crystal & symmetry & case & method & remark & result \\
\hline
thermal ALD of Mo on Mo(110) using MoCl4 and B2H6 & - & doses: 10 Pa for 2 s then 100 Pa for 10 s, with 5 s purges & a mean-field microkinetic model on rev-vdW-DF2 (worse than guessing on published processes) & this model missed its lab check; self-limited growth, with solid MoB favoured & net Mo atom uptake per ALD cycle at 200 °C 9.5 atoms/nm² \\
isolated slab with 4 metal-atom layers built from bulk P42/nmc HfO2 in the (001) orientation & - & indexed on a 3.6 × 3.6 × 5.2 Å cell, with 2 × (O replaced by 2 F) on each face per 25 Å² cell & LDA on r2SCAN+rVV10 geometries & not checked against measurements & E_rel of the parent crystal (reference: bulk monoclinic P21/c) 114.6 meV per cation \\
OH-terminated α-cristobalite SiO2(101) with 4.9 single Si-OH groups per nm² & - & band of the O-H stretch of weakly hydrogen-bonded OH bonded to Si (2 modes per cell) at the reacting site before the step Mo(CO)6 → Mo(CO)5* + CO, 1.6 nm² cell & r2SCAN+rVV10 & such values missed their lab check in r2SCAN+rVV10; rough for a hydrogen-bonded group & anharmonic wavenumber ν̃_anh (Morse approximation) 3499 cm^-1 \\
amorphous InGaZnO4 generated with a cooling rate of 3 K/ps & - & O atom (bonded to 1 In and 2 Ga; 3.19 Å from the defect) at an O vacancy holding one H (charge -1; as H on metal; the missing O was bonded to 1 Ga and 2 Zn; nearest metals Ga at 1.8 Å, Zn at 2.0 Å, Zn at 2.7 Å, Ga at 3.0 Å and Ga at 3.3 Å) & LAK on r2SCAN geometries & such values missed their lab check; a learned potential made the glass; metals trap two of the electrons, and in HSE06 such forms are almost never as stable as charge +1; includes a lasting rearrangement of the glass & oxygen-17 quadrupolar coupling C_Q 5.26 MHz \\
4H-SiC & No. 186 & F_C-C_Si, 4H polytype, charge 0, Cs symmetry & DFT (r2SCAN) & - & average distance between the defect C atom and 3 neighboring C atoms 1.576 Å; fluorine–silicon bond distance in the defect center 1.618 Å; total magnetic moment (spin contribution) 1 μB \\
Si(100)-(2×1) surface with every surface dimer terminated by one H per atom & - & etch step (*Si)2(*SiH)SiH + NH3(g) → (*Si)(*SiH)SiH(NH2) + *SiH (NH3 breaking the Si-Si back bond), 1.18 nm² cell & transition-state theory on ωB97M-V//r2SCAN+rVV10 with a CCSD(T) cluster correction & r2SCAN+rVV10 missed its lab check on barriers; a higher saddle may lie on the way & log10 of the pseudo-first-order rate constant in s⁻¹ per free site, from the gas at 1 Torr and 25 °C -20.7; log10 of the pseudo-first-order rate constant in s⁻¹ per free site, from the gas at 1 Torr and 250 °C -10.9; log10 of the pseudo-first-order rate constant in s⁻¹ per free site, from the gas at 1 Torr and 600 °C -5.4; log10 k (k in s⁻¹) at 25 °C, starting from the adsorbed state -15.3; log10 k (k in s⁻¹) at 250 °C, starting from the adsorbed state -3.9 \\
Ru & P63/mmc & under a constant hydrostatic tension of 2 GPa, in tension along [0001], other stresses relaxed, stress and strain counted from the hydrostatic state & DFT (r2SCAN) & past the first instability in r2SCAN & enthalpy per atom at 7.5% tensile strain relative to zero strain 117.4 meV/atom; enthalpy per atom at 10% tensile strain relative to zero strain 197.5 meV/atom; enthalpy per atom at 12.5% tensile strain relative to zero strain 290.9 meV/atom; enthalpy per atom at 15% tensile strain relative to zero strain 392.3 meV/atom; enthalpy per atom at 17.5% tensile strain relative to zero strain 496.1 meV/atom; enthalpy per atom at 20% tensile strain relative to zero strain 598.4 meV/atom \\
reaction Ir(cyclo[CCH2CH2CHCHCH2CH2CH])(MeCp)* → Ir(MeCp)* + cyclo[CCH2CH2CHCHCH2CH2CH]* on Ir(111) precovered with 5.0 O per nm² & - & 1.61 nm² cell & harmonic transition-state theory on r2SCAN+rVV10//rev-vdW-DF2 & the same calculation in rev-vdW-DF2 missed its lab check on clean surfaces' barriers; only an estimate, as no saddle converged & log10 of the forward rate constant in s⁻¹ at 200 °C -8.9; log10 of the forward rate constant in s⁻¹ at 300 °C -5.0; log10 of the forward rate constant in s⁻¹ at 400 °C -2.3; log₁₀(k_−1/s⁻¹), reverse step, per site with θ = 1 for each reacting adsorbate, T = 300 °C -9.3 \\
clean Cu(111) & - & Si atom (bonded to 2 Cl, and to 3 Cu of the surface) of intact adsorbed SiCl2, coverage 1.14 per nm² & PBEsol ΔSCF on r2SCAN+rVV10 geometries & not checked against measurements; at best metastable, as a reacted form is lower & ΔEB(Si 2p3/2) relative to Si bound to 2 Cl in SiCl2(g), with the adsorbate-free work function φ added to the Fermi-referenced EB -3.79 eV \\
Rh & Fm-3m & cleavage through a sheet of Be on Rh sites in the (111) plane, 4.0 Be per nm² or 1 per 4 primitive cells of the plane, neutral cell, cut between atomic planes 2.19 Å apart & PBEsol on rescaled r2SCAN geometries & the same calculation in r2SCAN missed its lab check; may be of another magnetic state & change in relaxed work of separation per Be atom (bulk-to-surface segregation energy, negative if embrittling) -0.11 eV; relative change in relaxed cleavage energy compared with the pristine crystal -1.5 % \\
atomic Ti adlayer on Si-terminated C54-TiSi2(111) & - & 1.36 nm² cell & r2SCAN+rVV10//rev-vdW-DF2 & not checked against measurements; the surface itself rearranges; lies above a mixture of thinner and denser layers in rev-vdW-DF2; may include the slab's own magnetism; the program warned about an electronic state; may be far too high, as forms that rebuild the surface were set aside & E_f per adsorbate at 5.9 nm⁻² (average, referenced to bulk Ti) -0.22 eV \\
3C-SiC (F-43m) with Sb on 0.926% of the C sites (4.5×10²⁰ cm⁻³) & - & periodic array of neutral dopants, at the undoped r2SCAN lattice, no spin-orbit coupling & DFT (r2SCAN) & the same calculation in HSE06 missed its lab check & Fermi level position above the VBM 1.789 eV; conduction-electron optical mass m_opt 0.326 mₑ; unscreened free-carrier plasma energy 1.38 eV \\
the gas-phase reaction Cu(mmp) → Cu + mmp & - & mmp: 1-methoxy-2-methyl-2-propoxo & r2SCAN-D4//PBE0-D3(BJ) & not checked against measurements & bond strength as the dissociation enthalpy at T = 298 K 264.9 kJ/mol \\
the aqueous oxidation of the Ge-Sn bond of GeH2(OH)-SnH3 (a cluster model of GeSn) by peracetic acid & - & 3 further explicit waters, etchant at 1 mol/L, one-step oxidation & ωB97M-V/SMD//B3LYP-D4 & this method missed its lab check; B3LYP-D4 and ωB97M-V disagree, so the saddle may be misplaced; probably too high, as this functional overestimates saddles with a long O-O bond & gas-phase electronic contribution to ΔG‡ at 25 °C 71.1 kJ/mol; continuum solvation term of the activation Gibbs energy ΔG‡ at 25 °C 0.3 kJ/mol; ΔZPE term of the free-energy barrier ΔG‡ at 25 °C 0.4 kJ/mol; thermal enthalpy contribution to ΔG‡ at 25 °C 1.9 kJ/mol; ΔG‡ − ΔH‡ at 25 °C (entropic term, −TΔS‡) 49.6 kJ/mol \\
B4C & No. 8 & P_C, on the 2a site with 6 B neighbours at a mean 1.74 Å & DFT (r2SCAN) & - & Bader charge on P for defect charge state q = +1 -1.37 e; Bader charge on P for defect charge state q = -1 -0.83 e \\
amorphous indium gallium zinc oxide with an atomic ratio of In:Ga:Zn = 3:2:1 & - & In atom (neighbours O at 2.13, 2.17, 2.25, 2.32 and 2.34 Å; nearest metal Ga at 3.08 Å; 2.16 Å from the defect) with the most spin in its sphere at an O vacancy (charge +1; the missing O was bonded to 1 In, 1 Ga and 1 Zn; nearest metals In at 2.2 Å, Ga at 2.5 Å, Zn at 2.6 Å, Zn at 2.7 Å and In at 3.4 Å) & DFT (r2SCAN) & not checked against measurements; a learned potential made the glass; it may ionize in a larger cell; this method's Ga and In couplings were 30 to 70% too small in two measured radicals; the isotropic part lacks core polarization; this form is never the stable one in HSE06 & a_iso(¹¹⁵In) 3406 MHz; weakest principal hyperfine coupling to the indium-115 nucleus 3370 MHz; ¹¹⁵In hyperfine coupling tensor principal component (intermediate in magnitude) 3372 MHz; largest-magnitude eigenvalue of the In-115 hyperfine matrix 3475 MHz \\
Lu + Hf system (two neutral atoms in free space) & - & lowest electronic state found, relative to the separate atoms & scalar-relativistic ωB97M-V & not checked against measurements; lacks spin-orbit coupling, which matters here & pair potential V(r) at r = 1.8 Å 6.536 eV; pair potential V(r) at r = 2 Å 2.411 eV; pair potential V(r) at r = 2.2 Å 0.229 eV; pair potential V(r) at r = 2.4 Å -0.468 eV \\
single Sb atom on suspended single-layer 1T-SnS2 with one V_S in the top face & - & - & rev-vdW-DF2 on r2SCAN+rVV10 geometries & the same calculation in r2SCAN+rVV10 missed its lab check & depth of the deepest binding site below the free-atom energy (positive if bound) 2.33 eV; saddle-point energy for permeation relative to the free atom -0.39 eV; energy of the most strongly bound site measured from the adatom state on the pristine sheet -0.99 eV; ΔETS for passing through the sheet (ref. adatom on pristine sheet) 0.95 eV \\
zinc blende Al0.67Sc0.33N with Ca on 4.17% of the cation sites and Si on 4.17% of the cation sites & - & stress-free, one quasi-random Al28Sc16Si2Ca2N48 cell & DFT (r2SCAN) & not checked against measurements & energy relative to the wurtzite phase 99.0 meV per formula unit \\
encounter complex of RhCl3 and HCl en route to the oxidative-addition product RhHCl4 in the gas phase & - & singlet & ωB97X-D3(BJ) & a ground state's spin is unsure & entropy with respect to the infinitely separated reactants (298 K, 1 bar) -122.9 J/(mol K) \\
amorphous Al2O3 with 7.2 OH per nm² & - & reaction [C2F3O2]* + MoO2Cl2 → Cl* + [C2F3O2]MoO2Cl* at a full inhibitor layer of CF3COOH (bound by CF3COOH + OH* → C2O2F3* + H2O; 3.6 per nm²), less one molecule per cell,, 1.11 nm² cell & rev-vdW-DF2//r2SCAN+rVV10 & not checked against measurements; in the adsorbed product the ligand only bridges to the surface; one patch of a glass that a learned potential made; the slab has a lower form & reaction energy to the adsorbed products, relative to the separated reactants 0.42 eV \\
reaction in water in which the HO2⁻ anion oxidizes the Si–H bond of Si(OH)F2-H & - & 3 further explicit waters, etchant at 1 mol/L, multistep oxidation & DLPNO-CCSD(T)/CBS//B3LYP-D4 plus ωB97M-V/SMD solvation & this method missed its lab check & effective activation Gibbs energy at 25 °C (maximum rise above the lowest preceding minimum, reactants and off-path minima included) 76.0 kJ/mol; lg(k/s⁻¹) per bond from Eyring theory at 25 °C and c(etchant) = 1 mol/L -0.5 \\
elementary step Al(CH3)3F* → Al(CH3)3* + F* at the Al/Rh-terminated (110) surface of RhAl & - & - & RPBE//rev-vdW-DF2 & only an estimate, as no saddle converged & Ea from the adsorbed reactant 0.26 eV \\
Lu-doped layered hexagonal GaN (16.7% of cation sites, layers held flat) & - & clamped to the wurtzite phase's (0001) plane at 0% biaxial strain, one quasi-random Ga40Lu8N48 cell & r2SCAN+rVV10 & - & cell volume divided by the number of cation sites 23.30 Å³; c/a axial ratio 1.546; mean in-plane stress (tensile positive) -17.7 GPa \\
tetragonal rutile SnO2 & - & V_Sn, in its lowest form at each charge & DFT (r2SCAN) & the same atoms are lower as another defect; a doubtful state; the spin is unsure; not checked against measurements & relaxation volume ΔV_rel of the 0 charge state 4.6 Å³; formation energy sensitivity to equibiaxial tensile strain in the (001) plane for the defect with charge 0, ∂E_form/∂ε -66 meV/%; strain derivative of the defect formation energy for uniaxial stress along [100] (tensile strain positive), charge state 0, minimum over defect orientations -40 meV/%; strain derivative of the defect formation energy for uniaxial stress along [100] (tensile strain positive), charge state 0, maximum over defect orientations 14 meV/% \\